DFT results

r2SCAN meta-GGA gives a Ga atom (bonded to 4 O; 3.88 Å from the defect) at interstitial H (charge -1; as H on metal; nearest metals In at 1.7 Å, Ga at 2.7 Å, Zn at 3.0 Å, Zn at 3.3 Å and Ga at 3.5 Å) in low-density non-crystalline InGaZnO4 (mass density 5.24 g/cm³) (remark: such values missed their lab check; a learned potential made the glass; usually not the lowest form at this charge) a nuclear quadrupole coupling constant C_Q of ⁷¹Ga of -13.9 MHz and a quadrupolar asymmetry parameter ηQ of 0.80.

HSE06 on r2SCAN geometries predicts that a Ga atom (bonded to 4 O at 1.82 to 1.85 Å) in amorphous phase of In-Ga-Zn-O with 1:4:1 cation stoichiometry (defect-free, quenched sample 1) (remark: such values missed their lab check; a learned potential made the glass) has a nuclear quadrupole coupling constant C_Q of ⁷¹Ga of 20.3 MHz.

LAK on r2SCAN geometries gives a Ga atom (bonded to 4 O at 1.83 to 1.87 Å) (the 3rd highest in coupling of 3 such) in amorphous Ga2O3 (defect-free, quenched sample 1) (remark: such values missed their lab check; a learned potential made the glass) a nuclear quadrupole coupling constant C_Q of ⁷¹Ga of -13.9 MHz.

r2SCAN meta-GGA predicts that a Ga atom (bonded to 4 O; 2.89 Å from the defect) at interstitial H (charge +1; as a hydroxyl; nearest metals Ga at 2.3 Å, Zn at 2.7 Å, In at 2.7 Å, Ga at 2.9 Å and In at 2.9 Å) in amorphous In-Ga-Zn oxide (In:Ga:Zn = 1:3:2) (remark: such values missed their lab check; a learned potential made the glass) has a nuclear quadrupole coupling constant C_Q of ⁷¹Ga of 12.1 MHz and a quadrupolar asymmetry parameter ηQ of 0.34.